Calculated properties

Compound  System  Theory  Remark  Result
amorphous Al2O3 film surface with an areal OH density of 7.2/nm²  hexafluoroacetylacetone (enol) adsorbed, 1.11 nm² cell  r2SCAN+rVV10  one patch of a glass that a learned potential made; the slab has a lower form  adsorption-induced dipole moment per cell, positive if its positive end points away from the surface -0.03 e Å; ΔE_ZPE of adsorption 0.01 eV; harmonic adsorption entropy at 250 °C and 1 bar -212 J/(mol K)
Cu(100), with half a layer of Cl in fourfold hollows (c(2×2))  butanethiol adsorbed, 1.01 nm² cell  r2SCAN+rVV10  -  adsorption-induced dipole moment per cell, positive if its positive end points away from the surface 0.20 e Å; work-function shift on adsorption -0.35 eV; ΔE_ZPE of adsorption 0.01 eV; harmonic adsorption entropy at 250 °C and 1 bar -158 J/(mol K)
native oxide of Co metal (wurtzite CoO(0001) model, 5.7 bridging OH groups per nm²)  butylphosphonic acid adsorbed, 1.40 nm² cell  r2SCAN+rVV10  -  adsorption-induced dipole moment per cell, positive if its positive end points away from the surface 0.09 e Å; ΔE_ZPE of adsorption 0.01 eV; harmonic adsorption entropy at 250 °C and 1 bar -246 J/(mol K)
amorphous SiO2 film surface with an areal OH density of 4.1/nm²  SiHCl3 adsorbed, 1.45 nm² cell  r2SCAN+rVV10  one patch of a glass that a learned potential made; the slab has a lower form  adsorption-induced dipole moment per cell, positive if its positive end points away from the surface 0.09 e Å; ΔE_ZPE of adsorption 0.01 eV; harmonic adsorption entropy at 250 °C and 1 bar -152 J/(mol K)
amorphous Si2N2O (1.7 NH2/nm², 3.4 OH/nm², 3.4 NH/nm²)  (cyclopentadienyl)tris(dimethylamido)hafnium adsorbed, 1.18 nm² cell  r2SCAN+rVV10  one patch of a glass that a learned potential made; the slab has a lower form  adsorption-induced dipole moment per cell, positive if its positive end points away from the surface 0.46 e Å; ΔE_ZPE of adsorption 0.04 eV; harmonic adsorption entropy at 250 °C and 1 bar -222 J/(mol K)
bare C54-TiSi2(001)  H2 adsorbed, 1.57 nm² cell  r2SCAN+rVV10  the slab has a lower form  adsorption-induced dipole moment per cell, positive if its positive end points away from the surface 0.06 e Å; work-function shift on adsorption -0.08 eV; ΔE_ZPE of adsorption 0.12 eV; harmonic adsorption entropy at 250 °C and 1 bar -110 J/(mol K)
amorphous Si3N4 with 4.3 NH2 and 4.3 NH per nm²  PCl3 adsorbed, 1.16 nm² cell  r2SCAN+rVV10  one patch of a glass that a learned potential made; the adsorbed molecule has a nearly broken bond; the slab has a lower form  adsorption-induced dipole moment per cell, positive if its positive end points away from the surface -0.95 e Å; ΔE_ZPE of adsorption 0.03 eV; harmonic adsorption entropy at 250 °C and 1 bar -168 J/(mol K)
bare (110) face of tungsten  hexafluoroacetylacetone (enol) adsorbed, 1.13 nm² cell  r2SCAN+rVV10  -  adsorption-induced dipole moment per cell, positive if its positive end points away from the surface 0.01 e Å; work-function shift on adsorption -0.02 eV; ΔE_ZPE of adsorption -0.05 eV; harmonic adsorption entropy at 250 °C and 1 bar -232 J/(mol K)
bare Mo(110)  hexanethiol adsorbed, 1.12 nm² cell  r2SCAN+rVV10  -  adsorption-induced dipole moment per cell, positive if its positive end points away from the surface 0.62 e Å; work-function shift on adsorption -1.02 eV; ΔE_ZPE of adsorption -0.01 eV; harmonic adsorption entropy at 250 °C and 1 bar -199 J/(mol K)
a-HfO2 (6.7 OH nm⁻²) with adsorbed Mo(CO)5 formed from Mo(CO)6 by release of CO  H2 adsorbed, 1.19 nm² cell  r2SCAN+rVV10  one patch of a glass that a learned potential made  adsorption-induced dipole moment per cell, positive if its positive end points away from the surface 0.00 e Å; ΔE_ZPE of adsorption 0.07 eV
bare (0001) face of cobalt  H2O adsorbed on a full inhibitor layer of bis(dimethylamino)dimethylsilane (bound by SiMe2(NMe2)2 → SiC6H17N2* + ½ H2; 0.7 per nm²), 1.47 nm² cell  r2SCAN+rVV10  -  adsorption-induced dipole moment per cell, positive if its positive end points away from the surface 0.13 e Å; work-function shift on adsorption -0.16 eV; ΔE_ZPE of adsorption 0.07 eV; harmonic adsorption entropy at 250 °C and 1 bar -124 J/(mol K)
amorphous Ta2O5 film surface with an areal OH density of 4.7/nm²  MoF6 adsorbed, 1.27 nm² cell  r2SCAN+rVV10  includes a surface proton's move; one patch of a glass that a learned potential made; the slab has a lower form  adsorption-induced dipole moment per cell, positive if its positive end points away from the surface -1.34 e Å; ΔE_ZPE of adsorption 0.07 eV; harmonic adsorption entropy at 250 °C and 1 bar -191 J/(mol K)
4H-SiC(0001) with 1 ML of OH (one atop each surface Si)  MoOCl4 adsorbed, 0.98 nm² cell  r2SCAN+rVV10  an electron probably moves on adsorption; on the hexagonally stacked one of this polytype's two terraces  adsorption-induced dipole moment per cell, positive if its positive end points away from the surface -0.31 e Å; ΔE_ZPE of adsorption 0.01 eV; harmonic adsorption entropy at 250 °C and 1 bar -168 J/(mol K)
TiN(100) (clean surface)  hydridodimethylaluminium adsorbed, 1.16 nm² cell  r2SCAN+rVV10  -  adsorption-induced dipole moment per cell, positive if its positive end points away from the surface -0.16 e Å; work-function shift on adsorption 0.22 eV; ΔE_ZPE of adsorption 0.10 eV; harmonic adsorption entropy at 250 °C and 1 bar -208 J/(mol K)
Cu2O(100) with a bridging OH density of 5.6 nm⁻², as a model of the native oxide on Cu  H2O adsorbed on a full inhibitor layer of butylphosphonic acid (bound by BuPO3H2 + OH* → PC4H10O3* + H2O; 5.6 per nm²), 1.43 nm² cell  r2SCAN+rVV10  -  adsorption-induced dipole moment per cell, positive if its positive end points away from the surface -0.03 e Å; ΔE_ZPE of adsorption 0.04 eV; harmonic adsorption entropy at 250 °C and 1 bar -95 J/(mol K)
clean NiSi(010) facet (space group No. 62 in the Pnma setting, shortest lattice vector b)  (dimethylamino)trimethylsilane adsorbed, 1.13 nm² cell  r2SCAN+rVV10  the slab has a lower form  adsorption-induced dipole moment per cell, positive if its positive end points away from the surface 0.95 e Å; work-function shift on adsorption -1.52 eV; ΔE_ZPE of adsorption 0.05 eV; harmonic adsorption entropy at 250 °C and 1 bar -211 J/(mol K)
amorphous MoO3 with 4.1 OH per nm² (a model of molybdenum's native oxide)  trichloro(cyclopentadienyl)hafnium adsorbed, 1.46 nm² cell  r2SCAN+rVV10  one patch of a glass that a learned potential made  adsorption-induced dipole moment per cell, positive if its positive end points away from the surface -0.33 e Å; ΔE_ZPE of adsorption 0.02 eV; harmonic adsorption entropy at 250 °C and 1 bar -198 J/(mol K)
bare (0001) face of ruthenium  HfCl4 adsorbed, 1.01 nm² cell  r2SCAN+rVV10  -  adsorption-induced dipole moment per cell, positive if its positive end points away from the surface -0.11 e Å; work-function shift on adsorption 0.16 eV; ΔE_ZPE of adsorption 0.02 eV; harmonic adsorption entropy at 250 °C and 1 bar -177 J/(mol K)